Compound  Symmetry  Functional  Result
Ag₂S₃Zr  C2/m  DFT-HSE06  computed smallest valence-to-conduction band separation at the same k-point 1.72 eV; bandgap calculated with spin–orbit coupling (SOC) 1.68 eV
Mg2Ge3O8  C2/m  DFT-r2SCAN  computed smallest valence-to-conduction band separation at the same k-point 4.46 eV
Cl₄Cs₂I₂Pd  I4/mmm  DFT-HSE06  computed smallest valence-to-conduction band separation at the same k-point 1.70 eV; bandgap calculated with spin–orbit coupling (SOC) 1.27 eV; computed direct band gap with SOC 1.57 eV
As₂GeK₂  Ibam  DFT-HSE06  computed smallest valence-to-conduction band separation at the same k-point 1.69 eV; bandgap calculated with spin–orbit coupling (SOC) 1.57 eV
O₆PtRb₃Sr₂  C2/m  DFT-HSE06  computed smallest valence-to-conduction band separation at the same k-point 1.27 eV
MnO₆SbV  Pbcn  DFT-HSE06  computed smallest valence-to-conduction band separation at the same k-point 2.37 eV; bandgap calculated with spin–orbit coupling (SOC) 2.08 eV
AgCs₂F₇Mg₂  I4/mmm  DFT-r2SCAN  computed smallest valence-to-conduction band separation at the same k-point 4.03 eV
LiMo₂O₈Tl₃  P6₃mc  DFT-r2SCAN  computed smallest valence-to-conduction band separation at the same k-point 4.08 eV; bandgap calculated with spin–orbit coupling (SOC) 3.82 eV
BeFe₂O₆Pa  P1  r2SCAN+U  computed smallest valence-to-conduction band separation at the same k-point 1.31 eV; bandgap calculated with spin–orbit coupling (SOC) 1.24 eV
C₁₀H₈CaCuO₁₁  C2/c  DFT-HSE06  computed smallest valence-to-conduction band separation at the same k-point 4.02 eV
AgBaF₇Fe  Cc  DFT-HSE06  computed smallest valence-to-conduction band separation at the same k-point 3.13 eV
Fe₂La₂LiO₁₂Po₂  P3  DFT-HSE06  computed smallest valence-to-conduction band separation at the same k-point 1.11 eV; bandgap calculated with spin–orbit coupling (SOC) 0.99 eV